Relaxed structures from a DFT study of HCOOH adsorbed on Mo(110) precovered with 2.9 (CH3)3CN per nm²

They can include metastable forms and reference structures, such as a clean host or a free molecule. Learned potentials proposed many of the starting structures, and made any amorphous part.

A slab (C21H47Mo100N5O2), relaxed in rev-vdW-DF2 with the first 50 atoms held:
175
Lattice="13.6343 0 0 -4.5448 12.8545 0 0 0 25" pbc="T T F"
Mo 0 0 6
Mo 2.727 0 6
Mo 5.454 0 6
Mo 8.181 0 6
Mo 10.907 0 6
Mo -0.909 2.571 6
Mo 1.818 2.571 6
Mo 4.545 2.571 6
Mo 7.272 2.571 6
Mo 9.998 2.571 6
Mo -1.818 5.142 6
Mo 0.909 5.142 6
Mo 3.636 5.142 6
Mo 6.363 5.142 6
Mo 9.089 5.142 6
Mo -2.727 7.713 6
Mo 0 7.713 6
Mo 2.727 7.713 6
Mo 5.454 7.713 6
Mo 8.181 7.713 6
Mo -3.636 10.284 6
Mo -0.909 10.284 6
Mo 1.818 10.284 6
Mo 4.545 10.284 6
Mo 7.272 10.284 6
Mo 0.909 1.286 8.226
Mo 3.636 1.286 8.226
Mo 6.363 1.286 8.226
Mo 9.089 1.286 8.226
Mo 11.816 1.286 8.226
Mo 0 3.856 8.226
Mo 2.727 3.856 8.226
Mo 5.454 3.856 8.226
Mo 8.181 3.856 8.226
Mo 10.907 3.856 8.226
Mo -0.909 6.427 8.226
Mo 1.818 6.427 8.226
Mo 4.545 6.427 8.226
Mo 7.272 6.427 8.226
Mo 9.999 6.427 8.226
Mo -1.818 8.998 8.226
Mo 0.909 8.998 8.226
Mo 3.636 8.998 8.226
Mo 6.363 8.998 8.226
Mo 9.089 8.998 8.226
Mo -2.727 11.569 8.226
Mo 0 11.569 8.226
Mo 2.727 11.569 8.226
Mo 5.454 11.569 8.226
Mo 8.181 11.569 8.226
Mo -0.89 2.594 10.442
Mo 7.316 2.574 10.444
Mo 3.653 5.124 10.405
Mo 9.101 5.125 10.45
Mo -1.82 5.153 10.446
Mo -0.911 10.27 10.387
Mo 4.543 10.263 10.445
Mo 7.283 10.292 10.43
Mo 9.091 12.835 10.427
Mo 5.456 0.017 10.46
Mo 10.883 0.002 10.457
Mo 1.828 2.557 10.487
Mo 4.561 2.566 10.483
Mo 10.001 2.573 10.505
Mo 0.922 5.14 10.461
Mo 6.358 5.14 10.455
Mo -0.002 7.717 10.46
Mo 2.738 7.696 10.463
Mo 5.452 7.723 10.465
Mo 8.181 7.709 10.484
Mo 10.893 7.707 10.47
Mo -3.631 10.279 10.463
Mo 1.805 10.281 10.454
Mo -1.816 12.847 10.489
Mo 3.637 12.836 10.461
Mo 11.946 1.269 12.54
Mo 6.438 1.276 12.637
Mo 5.45 3.848 12.581
Mo -0.027 3.886 12.63
Mo 2.765 3.853 12.646
Mo 8.17 3.886 12.633
Mo -0.856 6.358 12.585
Mo 1.835 6.422 12.567
Mo 4.53 6.396 12.64
Mo 7.339 6.384 12.571
Mo -1.794 9.008 12.621
Mo 0.886 8.976 12.591
Mo 3.602 9.007 12.623
Mo 9.025 9.039 12.649
Mo -0.02 11.477 12.613
Mo 2.748 11.52 12.573
Mo -2.733 11.598 12.573
Mo 5.48 11.558 12.611
Mo 8.174 11.571 12.614
Mo 3.735 1.216 12.706
Mo 0.977 1.306 12.682
Mo 10.895 3.846 12.69
Mo 10.033 6.482 12.679
Mo 6.348 8.975 12.661
Mo 9.071 1.278 12.808
N 5.226 0.104 13.913
N 1.335 2.976 13.947
N 4.929 8.017 13.934
N 10.442 8.166 13.948
N 9.462 2.964 14.018
O 5.372 12.733 14.35
C 6.774 12.754 14.32
H 11.647 1.001 14.511
H 3.005 12.127 15.058
H 8.205 4.968 15.241
H 1.81 10.774 15.161
H 10.817 4.927 15.252
H -2.444 10.386 15.309
C 1.369 3.018 15.439
H 6.693 6.674 15.449
C 4.925 7.943 15.425
C 10.572 8.296 15.434
H 7.039 11.167 15.397
O 7.367 12.09 15.414
C 0.933 12.76 15.381
H 6.802 1.591 15.478
H 3.224 1.934 15.465
C 9.476 3.22 15.504
H 5.157 5.775 15.528
H -1.536 6.733 15.523
H 2.967 6.995 15.541
H -0.878 8.386 15.48
H 0.904 0.891 15.641
H 3.436 3.701 15.557
H -0.186 4.553 15.557
H 1.47 5.188 15.584
H 2.912 8.771 15.613
H 6.656 9.231 15.643
H 9.447 10.165 15.568
C 2.087 11.762 15.565
H -0.518 1.955 15.704
H 11.631 3.398 15.656
H 7.308 3.5 15.674
H 5.082 10.102 15.681
H -0.507 11.168 15.664
H 8.475 7.889 15.779
C -3.194 9.772 15.835
H 5.137 2.01 15.907
C 2.814 2.858 15.901
C 10.74 4.008 15.857
C 8.237 4.055 15.858
C 0.829 4.365 15.936
H 9.509 6.447 15.874
C 5.676 6.685 15.875
C -1.694 7.764 15.884
C 3.48 7.885 15.938
H -1.206 12.787 15.875
C 5.904 1.235 16.003
C 0.533 1.864 16.008
C 5.611 9.19 16.002
H 8.702 1.236 16.051
C 9.45 7.513 16.118
C -0.311 12.177 16.059
H 10.449 1.418 16.292
C 9.485 1.94 16.349
H 2.342 11.638 16.63
H 10.748 4.291 16.923
H 8.262 4.355 16.919
H -3.045 9.891 16.92
H 2.88 2.787 17
H 0.802 4.384 17.038
H 5.761 6.646 16.974
H -1.62 7.759 16.984
H 3.465 7.842 17.039
H 6.154 1.108 17.069
H 0.575 1.859 17.109
H 5.625 9.157 17.103
H -0.154 12.099 17.147
H 9.511 7.625 17.212
H 9.321 2.214 17.404

A slab (C21H47Mo100N5O2), relaxed in rev-vdW-DF2 with the first 50 atoms held:
175
Lattice="13.6343 0 0 -4.5448 12.8545 0 0 0 25" pbc="T T F"
Mo 0 0 6
Mo 2.727 0 6
Mo 5.454 0 6
Mo 8.181 0 6
Mo 10.907 0 6
Mo -0.909 2.571 6
Mo 1.818 2.571 6
Mo 4.545 2.571 6
Mo 7.272 2.571 6
Mo 9.998 2.571 6
Mo -1.818 5.142 6
Mo 0.909 5.142 6
Mo 3.636 5.142 6
Mo 6.363 5.142 6
Mo 9.089 5.142 6
Mo -2.727 7.713 6
Mo 0 7.713 6
Mo 2.727 7.713 6
Mo 5.454 7.713 6
Mo 8.181 7.713 6
Mo -3.636 10.284 6
Mo -0.909 10.284 6
Mo 1.818 10.284 6
Mo 4.545 10.284 6
Mo 7.272 10.284 6
Mo 0.909 1.286 8.226
Mo 3.636 1.286 8.226
Mo 6.363 1.286 8.226
Mo 9.089 1.286 8.226
Mo 11.816 1.286 8.226
Mo 0 3.856 8.226
Mo 2.727 3.856 8.226
Mo 5.454 3.856 8.226
Mo 8.181 3.856 8.226
Mo 10.907 3.856 8.226
Mo -0.909 6.427 8.226
Mo 1.818 6.427 8.226
Mo 4.545 6.427 8.226
Mo 7.272 6.427 8.226
Mo 9.999 6.427 8.226
Mo -1.818 8.998 8.226
Mo 0.909 8.998 8.226
Mo 3.636 8.998 8.226
Mo 6.363 8.998 8.226
Mo 9.089 8.998 8.226
Mo -2.727 11.569 8.226
Mo 0 11.569 8.226
Mo 2.727 11.569 8.226
Mo 5.454 11.569 8.226
Mo 8.181 11.569 8.226
Mo 4.567 2.59 10.361
Mo -1.807 5.109 10.445
Mo 0.92 5.162 10.437
Mo 1.824 10.29 10.397
Mo 9.975 10.272 10.437
Mo -0.001 0.021 10.454
Mo 2.704 0.003 10.471
Mo 8.183 0.002 10.479
Mo -0.894 2.563 10.476
Mo 1.82 2.578 10.47
Mo 7.283 2.566 10.481
Mo 10.023 2.56 10.452
Mo 3.633 5.143 10.457
Mo 9.091 5.146 10.465
Mo 6.363 5.154 10.474
Mo -2.713 7.693 10.458
Mo -0.008 7.712 10.46
Mo 2.72 7.731 10.453
Mo 5.45 7.702 10.452
Mo 8.184 7.717 10.45
Mo -0.906 10.288 10.47
Mo 4.538 10.264 10.47
Mo 7.271 10.277 10.47
Mo 6.363 12.841 10.452
Mo 0.908 12.851 10.474
Mo 6.325 1.335 12.642
Mo 3.667 1.381 12.572
Mo 8.264 3.787 12.589
Mo 10.908 3.841 12.63
Mo 2.714 3.857 12.578
Mo 5.47 3.862 12.619
Mo -0.878 6.421 12.645
Mo 1.874 6.381 12.584
Mo 9.978 6.401 12.578
Mo 4.507 6.474 12.629
Mo 9.136 8.927 12.608
Mo -1.849 8.969 12.626
Mo 0.919 9.029 12.624
Mo 3.641 9.013 12.591
Mo -2.737 11.537 12.587
Mo 0.002 11.528 12.629
Mo 2.686 11.544 12.645
Mo 5.462 11.581 12.569
Mo 9.072 1.246 12.698
Mo 11.823 1.243 12.675
Mo 0.915 1.254 12.704
Mo 0.011 3.868 12.654
Mo 7.26 6.396 12.676
Mo 6.395 9.009 12.669
Mo 8.183 11.539 12.655
N 5.801 5.471 13.938
N -0.419 8.059 13.928
N 7.625 0.284 13.953
N 12.324 2.859 13.951
N 7.863 9.903 13.962
O -1.405 12.017 14.234
C 3.043 0.548 14.509
O 1.623 0.843 14.79
H 1.23 0.056 15.232
H 4.91 3.277 15.295
H 10.991 4.727 15.322
C 7.566 0.132 15.442
H 3.592 0.782 15.438
C 12.304 2.979 15.447
H 3.651 4.534 15.411
H 0.045 4.676 15.413
C 5.69 5.322 15.421
H 1.285 6.54 15.351
C -0.275 8.072 15.417
H 1.906 8.211 15.449
C 7.974 9.917 15.45
H 2.551 10.856 15.418
H 7.363 3.952 15.524
H 0.334 10.166 15.494
H -3.63 10.709 15.461
H 4.288 11.215 15.459
H 8.695 11.948 15.53
H 0.885 12.627 15.546
H 11.563 0.929 15.59
H 5.88 1.502 15.594
H 10.144 3.191 15.588
H 7.764 7.755 15.582
H 9.437 8.321 15.551
H 9.596 0.834 15.705
H 0.83 3.107 15.703
H 7.832 5.651 15.749
H -1.278 6.167 15.68
H 4.195 6.883 15.661
H 5.832 9.616 15.72
H -1.413 9.915 15.68
H 6.356 11.319 15.727
H 8.357 2.108 15.846
C 11.045 3.76 15.85
C 4.653 4.24 15.768
C 1.111 7.535 15.804
H 5.863 7.474 15.766
H -2.36 7.57 15.759
C 3.311 11.537 15.839
C 6.163 0.494 15.934
C -0.065 3.707 15.923
C 8.433 8.544 15.944
C -0.426 9.505 15.94
C 9.017 10.955 15.887
C 7.056 4.907 15.983
C 5.204 6.641 16.034
C -1.364 7.199 16.039
H -0.374 1.137 16.091
C 8.59 1.061 16.086
C 12.266 1.597 16.111
C 6.625 10.302 16.055
H 11.036 3.957 16.935
H 4.606 4.091 16.86
H 1.2 7.43 16.898
H 3.304 11.427 16.936
H 6.127 0.473 17.035
H -0.109 3.89 17.01
H 8.466 8.511 17.046
H -0.311 9.525 17.036
H 9.098 10.987 16.986
H 7.011 4.771 17.076
H 5.161 6.561 17.133
H -1.282 7.193 17.138
H 8.597 0.946 17.182
H 11.955 1.684 17.164
H 6.662 10.29 17.157

A slab (C21H47Mo100N5O2), relaxed in rev-vdW-DF2 with the first 50 atoms held:
175
Lattice="13.6343 0 0 -4.5448 12.8545 0 0 0 25" pbc="T T F"
Mo 0 0 6
Mo 2.727 0 6
Mo 5.454 0 6
Mo 8.181 0 6
Mo 10.907 0 6
Mo -0.909 2.571 6
Mo 1.818 2.571 6
Mo 4.545 2.571 6
Mo 7.272 2.571 6
Mo 9.998 2.571 6
Mo -1.818 5.142 6
Mo 0.909 5.142 6
Mo 3.636 5.142 6
Mo 6.363 5.142 6
Mo 9.089 5.142 6
Mo -2.727 7.713 6
Mo 0 7.713 6
Mo 2.727 7.713 6
Mo 5.454 7.713 6
Mo 8.181 7.713 6
Mo -3.636 10.284 6
Mo -0.909 10.284 6
Mo 1.818 10.284 6
Mo 4.545 10.284 6
Mo 7.272 10.284 6
Mo 0.909 1.286 8.226
Mo 3.636 1.286 8.226
Mo 6.363 1.286 8.226
Mo 9.089 1.286 8.226
Mo 11.816 1.286 8.226
Mo 0 3.856 8.226
Mo 2.727 3.856 8.226
Mo 5.454 3.856 8.226
Mo 8.181 3.856 8.226
Mo 10.907 3.856 8.226
Mo -0.909 6.427 8.226
Mo 1.818 6.427 8.226
Mo 4.545 6.427 8.226
Mo 7.272 6.427 8.226
Mo 9.999 6.427 8.226
Mo -1.818 8.998 8.226
Mo 0.909 8.998 8.226
Mo 3.636 8.998 8.226
Mo 6.363 8.998 8.226
Mo 9.089 8.998 8.226
Mo -2.727 11.569 8.226
Mo 0 11.569 8.226
Mo 2.727 11.569 8.226
Mo 5.454 11.569 8.226
Mo 8.181 11.569 8.226
Mo 10.888 0.016 10.414
Mo 7.259 2.571 10.45
Mo 0.933 5.136 10.447
Mo 9.104 5.148 10.381
Mo -0.014 7.728 10.45
Mo 2.729 7.699 10.444
Mo -0.923 10.307 10.44
Mo 9.994 10.257 10.429
Mo 0.879 12.842 10.44
Mo 2.707 0.009 10.472
Mo 8.166 0.009 10.477
Mo 13.632 0 10.468
Mo 1.832 2.549 10.463
Mo -0.896 2.57 10.467
Mo 4.563 2.581 10.461
Mo 9.997 2.583 10.478
Mo -1.811 5.141 10.472
Mo 3.654 5.133 10.49
Mo 6.377 5.152 10.485
Mo -2.718 7.721 10.453
Mo 5.461 7.718 10.455
Mo 8.184 7.698 10.455
Mo 1.816 10.271 10.465
Mo 4.548 10.282 10.476
Mo 7.27 10.286 10.458
Mo 8.188 11.545 12.544
Mo 11.75 1.159 12.589
Mo 9.009 1.291 12.62
Mo 0.027 3.868 12.619
Mo 8.278 3.943 12.61
Mo 10.925 3.878 12.626
Mo 7.265 6.428 12.599
Mo 10.001 6.404 12.619
Mo -0.881 6.465 12.61
Mo 1.776 6.495 12.592
Mo -1.85 9.027 12.646
Mo 0.935 9.006 12.575
Mo 6.395 8.96 12.636
Mo 9.044 9.04 12.589
Mo 0.031 11.515 12.597
Mo -2.747 11.588 12.636
Mo 2.644 11.615 12.612
Mo 5.403 11.568 12.62
Mo 6.304 1.21 12.662
Mo 3.593 1.307 12.68
Mo 0.853 1.361 12.741
Mo 5.577 3.759 12.661
Mo 2.771 3.872 12.658
Mo 4.546 6.38 12.671
Mo 3.654 9.013 12.668
N 7.364 2.572 13.884
N 3.041 5.553 13.94
N -2.33 7.402 13.921
N 5.074 9.959 13.942
N 2.272 0.29 13.984
O -1.184 3.519 14.289
C -0.532 2.274 14.492
O 12.056 1.283 14.799
H -0.778 11.138 14.939
H 8.979 0.942 15.255
H 11.344 1.74 15.301
H 9.504 8.847 15.308
H 5.861 12.2 15.267
H 0.091 12.663 15.31
H 0.091 2.358 15.397
C 7.537 2.577 15.382
H 9.696 2.596 15.387
H 1.948 3.609 15.402
H 0.786 4.954 15.421
C 2.871 5.568 15.424
H 8.995 7.139 15.442
C -2.471 7.431 15.41
C 5.17 10.132 15.423
H 7.175 11.005 15.395
H -3.356 11.058 15.389
C -2.074 12.827 15.435
H 8.395 4.573 15.486
H 10.718 5.302 15.547
H 1.499 7.252 15.472
H 3.205 7.714 15.54
H 3.459 11.466 15.528
H 6.63 4.546 15.638
H -1.68 9.437 15.644
C -0.767 12.038 15.591
H 6.488 0.709 15.7
C 8.884 1.935 15.736
H 5.437 2.146 15.739
H 4.449 4.123 15.729
H -1.195 5.692 15.731
H -0.438 8.163 15.7
H 6.729 8.643 15.692
H 3.032 9.756 15.745
H 3.31 1.943 15.807
C 1.75 4.605 15.82
H 4.995 5.817 15.802
C 9.742 7.875 15.783
H 5.091 7.975 15.795
C 6.163 11.258 15.752
H -4.205 12.561 15.82
C 7.546 4.013 15.914
C 2.479 6.972 15.89
C -3.264 12.004 15.949
C 6.423 1.758 16.031
C 11.423 6.031 15.977
C -1.464 8.421 16.002
C 3.792 10.514 15.981
C 4.18 5.132 16.079
C 5.707 8.842 16.057
C 2.595 1.248 16.272
H 1.628 1.757 16.373
H -0.62 11.686 16.625
H 8.978 1.795 16.825
H 6.208 11.428 16.841
H 1.674 4.524 16.917
H 9.643 7.999 16.874
H 7.643 4.015 17.012
H 2.421 7.015 16.991
H -3.135 11.765 17.017
H 6.504 1.784 17.13
H 11.308 6.035 17.073
H -1.522 8.423 17.102
H 3.833 10.647 17.074
H 4.092 5.112 17.178
H 5.74 8.937 17.154
H 2.952 1.004 17.285
